With spin-polarised G0W0 from HSE06 (with r²SCAN+U's spin-orbit coupling added), we obtain for HgCuO2 (C2/m) (start: HSE06) a HSE06+G0W0 band gap with spin-orbit coupling of 2.99 eV, a conduction band edge spin splitting (HSE06+G0W0 with SOC) of 0.00 eV and an energy of the lowest unoccupied d state above the CBM (G0W0 on HSE06, with SOC) of 0.53 eV.
With spin-polarised G0W0 from HSE06 (with r²SCAN+U's spin-orbit coupling added), we obtain for CrAg2CO2F6 (P-1) (start: HSE06) a HSE06+G0W0 band gap with spin-orbit coupling of 3.29 eV, a conduction band edge spin splitting (HSE06+G0W0 with SOC) of 1.55 eV and an energy of the lowest unoccupied d state above the CBM (G0W0 on HSE06, with SOC) of 0.00 eV.
Calculations on Mn2Cu3SbO6 (C2/m) (start: HSE06) with spin-polarised G0W0 from HSE06 (with r²SCAN+U's spin-orbit coupling added) yield a HSE06+G0W0 band gap with spin-orbit coupling of 2.66 eV, a conduction band edge spin splitting (HSE06+G0W0 with SOC) of 0.00 eV and an energy of the lowest unoccupied d state above the CBM (G0W0 on HSE06, with SOC) of 2.86 eV.
With spin-polarised G0W0 from HSE06 (with r²SCAN+U's spin-orbit coupling added), we obtain for Na3InSnVO6 (C2) (start: HSE06) a HSE06+G0W0 band gap with spin-orbit coupling of 1.93 eV, a conduction band edge spin splitting (HSE06+G0W0 with SOC) of 0.00 eV and an energy of the lowest unoccupied d state above the CBM (G0W0 on HSE06, with SOC) of 3.62 eV.
Calculations on In2MnZnCu2O6 (Pm) (start: HSE06) with spin-polarised G0W0 from HSE06 (with r²SCAN+U's spin-orbit coupling added) yield a HSE06+G0W0 band gap with spin-orbit coupling of 2.07 eV, a conduction band edge spin splitting (HSE06+G0W0 with SOC) of 0.00 eV and an energy of the lowest unoccupied d state above the CBM (G0W0 on HSE06, with SOC) of 4.21 eV.
Calculations on MnCu3LiTeO6 (C2) (start: HSE06) with spin-polarised G0W0 from HSE06 (with r²SCAN+U's spin-orbit coupling added) yield a HSE06+G0W0 band gap with spin-orbit coupling of 2.58 eV, a conduction band edge spin splitting (HSE06+G0W0 with SOC) of 0.00 eV and an energy of the lowest unoccupied d state above the CBM (G0W0 on HSE06, with SOC) of 3.28 eV.
With spin-polarised G0W0 from HSE06 (with r²SCAN+U's spin-orbit coupling added), we obtain for GaMnZnCuO4 (I-4) (start: HSE06) a HSE06+G0W0 band gap with spin-orbit coupling of 1.02 eV, a conduction band edge spin splitting (HSE06+G0W0 with SOC) of 0.35 eV and an energy of the lowest unoccupied d state above the CBM (G0W0 on HSE06, with SOC) of 4.10 eV.
With spin-polarised G0W0 from HSE06 (with r²SCAN+U's spin-orbit coupling added), we obtain for Mo2CuF8 (P2/m) (start: HSE06) a HSE06+G0W0 band gap with spin-orbit coupling of 4.67 eV, a conduction band edge spin splitting (HSE06+G0W0 with SOC) of 1.04 eV and an energy of the lowest unoccupied d state above the CBM (G0W0 on HSE06, with SOC) of 0.00 eV.
With spin-polarised G0W0 from HSE06 (with PBEsol+U's spin-orbit coupling added), we obtain for Fe6GeO8 (R-3) (start: HSE06) a HSE06+G0W0 band gap with spin-orbit coupling of 2.80 eV, a conduction band edge spin splitting (HSE06+G0W0 with SOC) of 0.09 eV and an energy of the lowest unoccupied d state above the CBM (G0W0 on HSE06, with SOC) of 1.04 eV.
Calculations on spinel Fe2GeO4 (start: HSE06) with spin-polarised G0W0 from HSE06 (with r²SCAN+U's spin-orbit coupling added) yield a HSE06+G0W0 band gap with spin-orbit coupling of 2.54 eV, a conduction band edge spin splitting (HSE06+G0W0 with SOC) of 0.00 eV and an energy of the lowest unoccupied d state above the CBM (G0W0 on HSE06, with SOC) of 1.33 eV.
Calculations on CuCdO2 (Cmme) (start: HSE06) with spin-polarised G0W0 from HSE06 (with r²SCAN+U's spin-orbit coupling added) yield a HSE06+G0W0 band gap with spin-orbit coupling of 2.32 eV, a conduction band edge spin splitting (HSE06+G0W0 with SOC) of 0.00 eV and an energy of the lowest unoccupied d state above the CBM (G0W0 on HSE06, with SOC) of 1.30 eV.
Calculations on MnF3 (C2/c) (start: HSE06) with spin-polarised G0W0 from HSE06 (with r²SCAN+U's spin-orbit coupling added) yield a HSE06+G0W0 band gap with spin-orbit coupling of 4.20 eV, a conduction band edge spin splitting (HSE06+G0W0 with SOC) of 2.36 eV and an energy of the lowest unoccupied d state above the CBM (G0W0 on HSE06, with SOC) of 0.00 eV.
Calculations on CuMn(CO3)2 (P-1) (start: HSE06) with spin-polarised G0W0 from HSE06 (with r²SCAN+U's spin-orbit coupling added) yield a HSE06+G0W0 band gap with spin-orbit coupling of 4.33 eV, a conduction band edge spin splitting (HSE06+G0W0 with SOC) of 2.56 eV and an energy of the lowest unoccupied d state above the CBM (G0W0 on HSE06, with SOC) of 0.00 eV.
Calculations on MoCuF5 (P-1) (start: HSE06) with spin-polarised G0W0 from HSE06 (with r²SCAN+U's spin-orbit coupling added) yield a HSE06+G0W0 band gap with spin-orbit coupling of 3.77 eV, a conduction band edge spin splitting (HSE06+G0W0 with SOC) of 0.00 eV and an energy of the lowest unoccupied d state above the CBM (G0W0 on HSE06, with SOC) of 0.00 eV.
With spin-polarised G0W0 from HSE06 (with r²SCAN+U's spin-orbit coupling added), we obtain for V2AlFeNi2O8 (C2/m) (start: HSE06) a HSE06+G0W0 band gap with spin-orbit coupling of 2.66 eV, a conduction band edge spin splitting (HSE06+G0W0 with SOC) of 1.73 eV and an energy of the lowest unoccupied d state above the CBM (G0W0 on HSE06, with SOC) of 0.00 eV.
With spin-polarised G0W0 from HSE06 (with r²SCAN+U's spin-orbit coupling added), we obtain for HgNi3O4 (P-3m1) (start: HSE06) a HSE06+G0W0 band gap with spin-orbit coupling of 1.54 eV, a conduction band edge spin splitting (HSE06+G0W0 with SOC) of 0.00 eV and an energy of the lowest unoccupied d state above the CBM (G0W0 on HSE06, with SOC) of 3.48 eV.
Calculations on Co2MnO3 (Imm2) (start: HSE06) with spin-polarised G0W0 from HSE06 (with r²SCAN+U's spin-orbit coupling added) yield a HSE06+G0W0 band gap with spin-orbit coupling of 2.20 eV, a conduction band edge spin splitting (HSE06+G0W0 with SOC) of 0.00 eV and an energy of the lowest unoccupied d state above the CBM (G0W0 on HSE06, with SOC) of 1.63 eV.
Calculations on NiCu2N2F4 (P2/m) (start: HSE06) with spin-polarised G0W0 from HSE06 (with r²SCAN+U's spin-orbit coupling added) yield a HSE06+G0W0 band gap with spin-orbit coupling of 4.45 eV, a conduction band edge spin splitting (HSE06+G0W0 with SOC) of 0.04 eV and an energy of the lowest unoccupied d state above the CBM (G0W0 on HSE06, with SOC) of 1.93 eV.
With spin-polarised G0W0 from HSE06 (with r²SCAN+U's spin-orbit coupling added), we obtain for CuAs2O6 (C2/m) (start: HSE06) a HSE06+G0W0 band gap with spin-orbit coupling of 5.05 eV, a conduction band edge spin splitting (HSE06+G0W0 with SOC) of 0.00 eV and an energy of the lowest unoccupied d state above the CBM (G0W0 on HSE06, with SOC) of 0.00 eV.
Calculations on ilmenite-type MnNiO3 (start: HSE06) with spin-polarised G0W0 from HSE06 (with r²SCAN+U's spin-orbit coupling added) yield a HSE06+G0W0 band gap with spin-orbit coupling of 3.47 eV, a conduction band edge spin splitting (HSE06+G0W0 with SOC) of 0.27 eV and an energy of the lowest unoccupied d state above the CBM (G0W0 on HSE06, with SOC) of 0.00 eV.
Calculations on MnHgCu3SbO6 (C2) (start: HSE06) with spin-polarised G0W0 from HSE06 (with r²SCAN+U's spin-orbit coupling added) yield a HSE06+G0W0 band gap with spin-orbit coupling of 1.78 eV, a conduction band edge spin splitting (HSE06+G0W0 with SOC) of 0.00 eV and an energy of the lowest unoccupied d state above the CBM (G0W0 on HSE06, with SOC) of 4.26 eV.
With spin-polarised G0W0 from HSE06 (with r²SCAN+U's spin-orbit coupling added), we obtain for ZnFeO2 (Fdd2) (start: HSE06) a HSE06+G0W0 band gap with spin-orbit coupling of 1.28 eV, a conduction band edge spin splitting (HSE06+G0W0 with SOC) of 0.00 eV and an energy of the lowest unoccupied d state above the CBM (G0W0 on HSE06, with SOC) of 2.97 eV.
With spin-polarised G0W0 from HSE06 (with r²SCAN+U's spin-orbit coupling added), we obtain for VAlFe2O6 (R3) (start: HSE06) a HSE06+G0W0 band gap with spin-orbit coupling of 2.18 eV, a conduction band edge spin splitting (HSE06+G0W0 with SOC) of 1.97 eV and an energy of the lowest unoccupied d state above the CBM (G0W0 on HSE06, with SOC) of 0.00 eV.
With spin-polarised G0W0 from HSE06 (with r²SCAN+U's spin-orbit coupling added), we obtain for MnLaAsTe (Pmmn) (start: HSE06) a HSE06+G0W0 band gap with spin-orbit coupling of 0.80 eV, a conduction band edge spin splitting (HSE06+G0W0 with SOC) of 0.00 eV and an energy of the lowest unoccupied d state above the CBM (G0W0 on HSE06, with SOC) of 1.04 eV.